DFT results

| formula | system | functional | average Bi–O(carboxyl) bond length [Å] | avg. d(Bi–N_amine) [Å] | mean bond length ⟨Bi–OH⟩ [Å] | mean Bi–O(aqua) distance [Å] | number of solute–outer water hydrogen bonds with the solute as donor | count of accepted hydrogen bonds from outer-sphere water |
|---|---|---|---|---|---|---|---|---|
| [Bi(C2H4NO2)(OH)(H2O)4]⁺ in aqueous solution | capped trigonal prismatic, singlet, ligand bound by 1 amine N and 1 carboxyl O; ligand, in any protonation state: glycinate | B3LYP-D4/C-PCM with 12 explicit outer waters | 2.334 | 2.442 | 2.206 | 2.677 | 9 | 8 |